Computed values

Ba2ZrPbO6 [P4/mmm] was studied in GGA-PBEsol, where its electron effective mass equals 0.20 m_e. Within GGA-PBE, Al3N8Nb3 [P-6] is found to have an electron effective mass of 0.89 m_e. AlBiFe2O6 [R3] (uniaxially strained by -3% along [0001]) was studied in GGA-PBEsol, where its electron effective mass equals 1.60 m_e. AlB3N4 [Pm] (uniaxially strained by -1% along [100]) was studied in GFN1-xTB (tight binding), where its electron effective mass equals 0.57 m_e. Within vdW-DF-cx, Br8Ca3Sn [P3m1] is found to have an electron effective mass of 0.51 m_e. LaY2ScO6 [P3m1] was studied in GGA-PBE, where its electron effective mass equals 1.44 m_e. K2Pb2Se5 [C2/c] was studied in GGA-PBE (remark: doubtful), where its electron effective mass equals 0.19 m_e. Within GGA-PBE, Al2PAs [P-4m2] (on the lattice of Ga2PAs) is found to have an electron effective mass of 0.30 m_e. GeOP2Si [P2_1] was studied in GGA-PBEsol, where its electron effective mass equals 0.36 m_e. Within LDA, niobium pentoxide (Nb2O5) [I4/mmm] (under 1.5 GPa) (remark: doubtful) is found to have an electron effective mass of 0.32 m_e. When Nb2O5 (phase not stated) at ambient pressure is measured, the electron mass is 3 m_e (density-of-states). Within r²SCAN, La3N3O4Ti2 [I-4m2] is found to have an electron effective mass of 0.49 m_e. Na2SrSnO4 [P-6m2] (+1.6% uniaxial strain along [0001], other dimensions held) was studied in GGA-PBE, where its electron effective mass equals 0.44 m_e. AgAlSSe [I2_12_12_1] was studied in GGA-PBE, where its electron effective mass equals 0.17 m_e. Within GGA-PBEsol, BaHfO6SnSr [P4_2/mmc] is found to have an electron effective mass of 0.35 m_e. O8Si3Sn [P2/m] (uniaxially strained by -0.75% along [001]) was studied in vdW-DF, where its electron effective mass equals 0.47 m_e. Mg4TiSiO8 [F-43m] was studied in GGA-PBEsol (remark: doubtful), where its electron effective mass equals 3.59 m_e. phosphorus pentasulfide (P2S5) [Fdd2] was studied in GGA-PBEsol, where its electron effective mass equals 0.63 m_e. Within GGA-PBE, BaSrHf2O6 [P4/mmm] (+2% uniaxial strain along [010]) is found to have an electron effective mass of 0.48 m_e. Within LDA, CdMnSe3Zn [Imm2] (remark: not the ground state; doubtful: the gap is so narrow that the bands may be inverted) is found to have an electron effective mass of 0.24 m_e. Cd3STe2 [Cm] (+1.2% biaxial strain parallel to (001)) was studied in GGA-PBE (remark: doubtful: the gap is so narrow that the bands may be inverted), where its electron effective mass equals 0.05 m_e. Within GGA-PBE, AlGaO3 [R3m] is found to have an electron effective mass of 0.28 m_e. w-aluminum nitride (under 9 GPa) was studied in PBE+D3(BJ), where its electron effective mass equals 0.32 m_e. C5GeSi4 [I-4m2] (uniaxially strained by -1.2% along [110]) was studied in GGA-PBEsol, where its electron effective mass equals 0.30 m_e. Within GGA-PBEsol, 24R-zinc sulfide (+2% [0001] uniaxial strain, lateral dimensions fixed) is found to have an electron effective mass of 0.17 m_e. In the lab, unstrained ZnS (phase not stated) shows an electron mass of 0.28 m_e (300 K).